DFT results

Sr3Sc3Sb4 in No. 12 was studied in r2SCAN, where its density equals 4.72 g/cc, its decomposition energy (negative if stable) equals 51 meV per atom, its cohesive energy (E_coh) equals 3.85 eV atom⁻¹ and its DOS at the Fermi level equals 0.17 per eV per atom. Within r2SCAN, Zn3GeO5 in No. 31 is found to have a density of 5.05 g/cc, a decomposition energy (negative if stable) of 31 meV per atom and a cohesive energy (E_coh) of 4.20 eV atom⁻¹. NiCoTe3 in No. 12 was studied in r2SCAN+rVV10, where its density equals 8.00 g/cc, its decomposition energy (negative if stable) equals 29 meV per atom, its cohesive energy (E_coh) equals 3.67 eV atom⁻¹ and its DOS at the Fermi level equals 0.40 per eV per atom. Within r2SCAN+rVV10, Al3Si4Sb3 in P3 is found to have a density of 3.63 g/cc, a decomposition energy (negative if stable) of 54 meV per atom and a cohesive energy (E_coh) of 3.98 eV atom⁻¹.